First-principles data

Calculations on the band of the O-H stretch of hydrogen-bonded OH bonded to Si (the lower in wavenumber of 2 such; one mode per cell) at the reacting site after the step O-H* + SiMe3(NEt2) → O-SiMe2(NEt2)* + CH4 on low-cristobalite SiO2(101) (single-silanol coverage: 4.9 nm⁻²) (cell area 1.6 nm²) with DFT (PBEsol) (remark: not checked against measurements; the product may have lower forms; rough, from few k-points) yield a per-cell infrared absorption intensity summed over x and y in the surface plane of 1300 km/mol.
With DFT (PBEsol), we obtain for the band of the bend of SiH bonded to three Si (4 modes per cell) at the reacting site before the step O-H* + O-MoO2Cl* → (O)2MoO2* + HCl (earlier: MoO2Cl2 binds at O-H and loses Cl as HCl) on dimerized Si(100)-(2×1) slab with one Si–OH and one Si–H bond per dimer (all Si–OH on the same side of the row) (cell area 1.2 nm²) (remark: not checked against measurements; another conformer than in r2SCAN+rVV10; rough, from few k-points) a per-cell infrared absorption intensity summed over x and y in the surface plane of 1100 km/mol.
Calculations on the band of the antisymmetric Mo-O stretch of O bonded to Ga and Mo (mixed with the Ga-O stretch of O bonded to Ga and Mo; one mode per cell) at the reacting site after the step O-H* + O-MoO2Cl* → (O)2MoO2* + HCl (earlier: MoO2Cl2 binds at O-H and loses Cl as HCl) on OH-terminated amorphous InGaZnO4 (6.9 OH nm⁻²) (cell area 1.2 nm²) with rev-vdW-DF2 (remark: not checked against measurements; one small patch, and a learned potential made the glass; the product may have lower forms) yield an IR band intensity per simulation cell (electric field along the surface normal) of 7.7 km/mol.
Calculations on the band of the bend of OH bonded to two Al (the highest in wavenumber of 3 such; 5 modes per cell) at the reacting site before the step Ru(dmbd)(CO)3 → Ru(dmbd)(CO)2* + CO (dmbd = 2,3-dimethylbutadiene) on hydroxylated α-Al2O3(0001) with a bridging OH density of 15.3 nm⁻² (cell area 1.4 nm²) with DFT (PBEsol) (remark: not checked against measurements) yield an IR band intensity per simulation cell (electric field along the surface normal) of 32 km/mol.